{"compound": "InGaZnO4 (amorphous, low density, 5.53 g/cm³)", "system": "O atom (bonded to 2 In and 1 Ga; 3.36 Å from the defect) at an O vacancy holding two H (charge 0; as two H on metals; the missing O was bonded to 2 In and 2 Zn; nearest metals In at 2.0 Å, Zn at 2.2 Å, In at 2.3 Å, Zn at 2.5 Å and Zn at 3.5 Å)", "method": "r²SCAN", "remark": "such values missed their lab check; a learned potential made the glass", "¹⁷O quadrupole coupling C_Q (eQV_zz/h) [MHz]": 3.87, "asymmetry parameter of the nuclear quadrupole interaction": 0.25}
{"compound": "amorphous In-Ga-Zn oxide (In:Ga:Zn = 1:2:1)", "system": "O atom (bonded to 1 In and 2 Ga; 3.46 Å from the defect) at an O vacancy holding two H (charge +2; as one H on metal and a hydroxyl; the missing O was bonded to 1 Ga and 3 Zn; nearest metals Zn at 1.8 Å, Zn at 1.9 Å, Zn at 2.1 Å, Ga at 2.4 Å and In at 3.4 Å)", "method": "LAK on r2SCAN geometries", "remark": "such values missed their lab check; a learned potential made the glass", "¹⁷O quadrupole coupling C_Q (eQV_zz/h) [MHz]": 3.20}
{"compound": "indium zinc oxide (amorphous, 1 In per 1 Zn)", "system": "O atom (bonded to 4 In at 2.07 to 2.36 Å), sample 4, generated by quenching, no defect introduced", "method": "LAK on r2SCAN geometries", "remark": "such values missed their lab check; a learned potential made the glass", "¹⁷O quadrupole coupling C_Q (eQV_zz/h) [MHz]": 2.77}
{"compound": "amorphous 4:2:3 indium-gallium-zinc oxide", "system": "O atom (bonded to 2 In and 1 Zn; to 3 In and 1 Zn without the defect; 2.57 Å from the defect) at an O vacancy holding one H (charge -1; as H on metal; the missing O was bonded to 1 In, 1 Ga and 2 Zn; nearest metals Ga at 1.7 Å, Zn at 2.1 Å, In at 2.5 Å, Zn at 2.9 Å and Zn at 3.5 Å)", "method": "r²SCAN", "remark": "such values missed their lab check; a learned potential made the glass; it may ionize in a larger cell; metals trap two of the electrons, and in HSE06 such forms are almost never as stable as charge +1", "¹⁷O quadrupole coupling C_Q (eQV_zz/h) [MHz]": 4.42, "asymmetry parameter of the nuclear quadrupole interaction": 0.21}